With r2SCAN, we obtain for MnAl2Si (P63/mmc) a G of 86 GPa and a Young's modulus E of 211 GPa. Calculations on the (10-13) surface of CaIn2 (P63/mmc) with r2SCAN+rVV10 yield an E_surf of 1.0 J m-2. With perturbation theory (r2SCAN), we obtain for Sn₂Se₃ (tin selenide) (No. 62) (temperature: 300, bands: hse06, carriers: electrons, doping: 19) an AMSET input high-frequency relative permittivity of 11.7. Calculations on Mg₂Te₃O₈ (No. 15) (wavelength: 248, thickness: 2000, diameter: 80, bias: 5, gap: HSE06, bands: semilocal, shift: 0.3) with a photodiode's simulation (drift-diffusion from r2SCAN and HSE06, with an input set by hand) (remark: with an input set by hand; for evenly absorbed light, since the calculation absorbs none) yield a PD bandwidth of 0.64 GHz and a photodiode saturation current density of 264.6 A/cm². With r2SCAN, we obtain for chalcopyrite BeSnAs₂(110) (No. 122) an E_surf of 0.8 J m-2. With Boltzmann equation in the hybrid HSE06+D3, with In's mass set to 54.9, we obtain for InSiS₃ (No. 162) (temperature: 300, mass of: In, mass: 54.9) (remark: relaxed again to a c axis 7% shorter than its try's) an average κ_L at 300 K (HSE06 BTE, one element's mass modified) of 7.26 W/m·K, a lattice thermal conductivity along the most conductive direction at 300 K from the Boltzmann transport equation (HSE06, atomic mass of one element changed) of 9.37 W/m·K, a lowest directional κ_L at 300 K from the HSE06 phonon Boltzmann transport equation with one element's mass modified of 3.05 W/m·K, a lattice thermal conductivity anisotropy ratio κ_max/κ_min at 300 K (BTE, HSE06, one element's mass changed) of 3.08, a HSE06-BTE mean phonon thermal conductivity κ_ph at 300 K with no isotope disorder and the mass of one element substituted of 7.30 W/m·K and a mean relative phonon linewidth at 300 K (BTE, HSE06, one element's mass changed) of 1.53 %. Calculations on LaYO2(O2) (Cm) with a fit to the RPA's screening (on r2SCAN's bands) yield a range-separation parameter of the model dielectric function of 1.43 Å⁻¹. Calculations on melilite-type Ba₂CuGe₂O₇ with r2SCAN+U yield a magnetic moment of 0.0 μB per atom. With r2SCAN, we obtain for a (112)-oriented surface of CoRhAs (cobalt rhodium arsenide) (No. 62) an E_surf of 1.3 J m-2. With HSE06+D3, we obtain for TlHgO (thallium mercury oxide) (No. 12) a lattice thermal conductivity κ_a at 300 K (Boltzmann transport, HSE06 hybrid functional) of 2.91 W/m·K, a κ_ph,b (300 K, HSE06 BTE) of 1.60 W/m·K, a κ_L,c (300 K, BTE, HSE06) of 2.07 W/m·K, a four-phonon scattering fraction for heat-carrying phonons at 300 K (BTE, HSE06) of 12.0 %, a lattice thermal conductivity along the most conductive direction at 300 K from the Boltzmann transport equation with HSE06 of 4.16 W/m·K and a cutoff MFP giving half of the total lattice thermal conductivity at 300 K by the BTE with the HSE06 hybrid functional of 12.1 nm. With r2SCAN+rVV10, we obtain for TlAsO₄ (No. 88) a mass per unit volume of 8.20 g/cc, an energy above the convex hull of competing phases of -46 meV/atom and a crystal binding energy relative to isolated atoms of 4.00 eV atom⁻¹. With r2SCAN, we obtain for Ca3CdS4 (P-43m) a lattice contribution to the thermal conductivity at 300 K, maximized over direction (Boltzmann equation, r2SCAN functional) of 5.50 W/m·K and a lattice thermal conductivity enhancement on isotopic purification at 300 K (r2SCAN) of 1.2 %. Calculations on Sc₃SbSe₂ (No. 164) with r2SCAN, for the best-conducting or the mean polarisation (remark: above a zero of ε1 at 1.38 eV that is too damped to count) yield a lowest plasmon energy for the most conductive or the average polarisation of 17.45 eV. Calculations on a (01-18)-oriented surface of Pr₄N₃ (praseodymium nitride) (No. 166) with r2SCAN yield an E_surf of 0.8 J m-2. Calculations on ZrTi₃N₃ (zirconium titanium nitride) (No. 160) (double counting: following, bands: r2scan, kelvin: 600, wavelength: 5000) with r2SCAN+DMFT at 600 K with no U on the anions yield an energy gap of the paramagnetic phase in the DMFT optical-response calculation of 0.0 eV, a 5000 nm optical reflectivity within DMFT of 82 %, an absorption coefficient at a wavelength of 5000 nm from dynamical mean-field theory of 24.5 per μm, a ∫σ_DMFT(ω)dω/∫σ_band(ω)dω for ħω below 0.5 eV of 107 %, an α_sol (flat surface, DMFT) of 37 % and a visible light transmittance of a 10 nm metal film (DMFT) of 28 %. With HSE06, we obtain for AgSCN (No. 160) a heat of formation of 0.2 eV atom⁻¹. When AgSCN (C2/c) is measured, the formation enthalpy is 21 kcal/mol.